First-principles data

CaCu5-type LaCo5 (space group P6/mmm) (+2% biaxial strain in the (0001) plane) was studied in DFT-PBEsol, where its strain along the (0001) plane normal equals -2.046 %.
Within DFT-r2SCAN, ordered Cd0.5Hg0.5Se (space group R3m) (-2% equibiaxial strain in (0001)) is found to have a strain along the (0001) plane normal of 1.863 %.
Mg6S3Te2Se (space group P31m) (+1% equibiaxial strain in (0001)) was studied in DFT-PBE, where its strain along the (0001) plane normal equals -0.910 %.
titania (space group P6422) (-1% equibiaxial strain in (0001)) was studied in DFT-PBEsol, where its strain along the (0001) plane normal equals 1.319 %.